First-principles data

Compound; Space group; System; measured; Functional; Remark; Magnetic moment [μB/atom]
LiVP₂O₇; P2₁; -; -; DFT-r2SCAN; -; 0.2
LiMnO₂; P1̄; -4.5% biaxial strain in the (001) plane, other dimensions held; -; DFT-PBE; -; 0.0
K₃PdNiO₄; Cmcm; -; -; PBE+U; -; 0.0
half-Heusler MnCoSb; F4̄3m; -; saturation moment per atom = 1.33 μB (C1b); revPBE; -; 1.0
FeCo₃; P4/mmm; -; -; AM05; -; 1.9
VW₂NbS₈; Pmm2; +2% uniaxial strain along [100]; -; r2SCAN+rVV10; -; 0.2
MnFePt₆; P4/mmm; -; -; DFT-PBEsol; -; 1.1
CoO; P4₂/mmc; -; -; PW91; doubtful; 0.2